Calculated properties

1. PtZn3(100) surface in Pmmn, film thickness 8.7 Å: HSE density of states within about 0.2 eV of the Fermi level 0.276 states/eV per atom
2. RhCo8(100) surface in I4/mmm, film thickness 11.2 Å: HSE work function 4.5 eV
3. Ag3AsO4 (silver orthoarsenate) in P-43n, Na(As), substitution level 1/4: r2SCAN+SOC density of states within about 0.4 eV of the Fermi level 0.417 states/eV per atom
4. Mg8Au3Sn2(010) surface in Cmmm, film thickness 13.7 Å: HSE density of states within about 0.2 eV of the Fermi level 0.429 states/eV per atom
5. Ir3CoSi2 in Pmc21, (110) surface, 6.9 Å film: HSE net moment 0.3 μB per atom
6. LaYBi in I4/mmm: HSEsol+SOC density of states within about 0.2 eV of the Fermi level 0.824 states/eV per atom
7. scheelite-type SrMoO4 in I41/a, Ag substituting for Mo, 1 in 4: HLE17 net spin moment of the cell 3 μB, largest spin moment on one atom 0.766 μB
8. Zr3PtCu2Al3 in P-62m: r2SCAN+SOC (remark: doubtful: it includes the strain energy of another functional's geometry) energy of formation -0.7 eV per atom
9. CaPtH4(100) surface in Immm, film thickness 5.8 Å: HISS+SOC calculated band gap 2.5 eV
10. InGa2NAs2 in Imm2: HSE density of states within about 0.4 eV of the Fermi level 0.046 states/eV per atom
11. PdZn5 in Amm2, (110) surface, 7.0 Å film: TASK density of states within about 0.2 eV of the Fermi level 0.307 states/eV per atom
12. BaNi2P2O8 in R-3, Ge(P), substitution level 1/8: HSE (remark: not the ground state) calculated widest gap near the Fermi level 4.309 eV, calculated gap between filled and empty levels 0.477 eV, net spin moment of the cell 15 μB, largest spin moment on one atom 1.733 μB